Computed values

ordered Sn0.5Ge0.2Si0.3 in R3m | GFN1-xTB (tight binding) | G_Hill 16.03 GPa | Young's modulus (Voigt–Reuss–Hill average) 43.06 GPa | elastic stiffness constant C11 58.67 GPa | elastic stiffness constant C12 30.55 GPa | elastic stiffness constant C13 37.20 GPa | elastic stiffness constant C33 100.3 GPa
Cd2Sn3O8 in C2/m | PBE | G_Hill 34.96 GPa | Young's modulus (Voigt–Reuss–Hill average) 94.20 GPa | Poisson's ratio ν_H in the Hill approximation 0.347 | longitudinal sound velocity v_l (polycrystalline) 4.858 km/s | polycrystalline transverse sound velocity 2.349 km/s